When Tl3TaO4 in P63 is calculated with r²SCAN+rVV10, the largest stress-optical coefficient is 33.4 per TPa and the maximum Brillouin figure of merit n⁷p²/(ρv) is 2120.7 10⁻⁹ m² s/kg.